DFT results

tetragonal Ti$_{3}$InAl$_{2}$ (P4/mmm, no. 123) / DFT-PBEsol / density of states within about 0.2 eV of the Fermi level: 0.867 states/eV per atom / shear modulus (Hill average): 69.89 GPa / Young's modulus (Hill average): 174.7 GPa / elastic constant C11: 211.4 GPa / elastic constant C12: 59.87 GPa / elastic constant C13: 82.58 GPa
orthorhombic Ca$_{2}$Ir$_{4}$InGe$_{3}$ (C222, no. 21), Ni dopant on an Ir site (Ni$_\text{Ir}$) (site 1 of 3), 1 in every 12 substituted / SevenNet-l3i5 (machine-learned potential) / substitution energy: 0.3 eV
monoclinic Cs$_{2}$BaZnCdS$_{4}$ (Cm, no. 8) / hybrid DFT (HSE06) / mean distance from Zn to its 4 nearest neighbours: 2.466 Å / mean distance from Cd to its 4 nearest neighbours: 2.563 Å
hexagonal Fe$_{3}$As (P6$_{3}$/mmc, no. 194), (10$\bar{1}$0) slab, film thickness 4.3 Å / HSE03 / calculated band gap: 0.0 eV
chalcopyrite ZnGeSb$_{2}$ / DFT-PBEsol / density: 5.628 g/cm³ / mean distance to the nearest neighbour: 2.624 Å / lattice constant a: 6.094 Å / lattice constant c: 12.12 Å / mean distance from Sb to its 4 nearest neighbours: 2.634 Å
FeRhAl2 (P4/mmm), (110) surface, 6.2 Å film / DFT (r2SCAN) / density of states within about 0.2 eV of the Fermi level: 0.491 states/eV per atom / spin polarisation near the Fermi level: -14.00 % / largest spin moment on one atom: 2.682 μB
orthorhombic RbKAuP (Ama2, no. 40), neutral Au-on-K antisite defect (Au$_\text{K}$), 32-atom supercell, referenced to the pure elements / hybrid DFT (HSE06) (remark: doubtful: it includes the strain energy of another functional's geometry) / formation energy: 0.6 eV
TbCuSb2 (P4/nmm), (100) surface, 8.6 Å film / PBEsol+SOC / density of states within about 0.2 eV of the Fermi level: 2.149 states/eV per atom / largest spin moment on one atom: 5.642 μB / largest orbital moment on one atom, in size: 1.815 μB
orthorhombic Cs$_{4}$Cu$_{2}$SbBi (Amm2, no. 38) / r²SCAN+D3(BJ) / calculated widest gap near the Fermi level: 1.433 eV / calculated gap between filled and empty levels: 1.433 eV
hexagonal La$_{3}$CuSiS$_{7}$ (P6$_{3}$, no. 173), Bi dopant on a Si site (Bi$_\text{Si}$), 1 in every 4 substituted / r²SCAN+D3(BJ)-ATM / net spin moment of the cell: 1 μB / largest spin moment on one atom: 0.195 μB
InB3N4 (P3m1), (11-20) surface, 4.1 Å film / hybrid DFT (HSE06) / electron affinity: 4.1 eV
rhombohedral CaCu$_{2}$Si (R$\bar{3}$m, no. 166), (10$\bar{1}$0) slab, film thickness 5.9 Å / hybrid DFT (HSE06) (remark: doubtful) / work function: 3.7 eV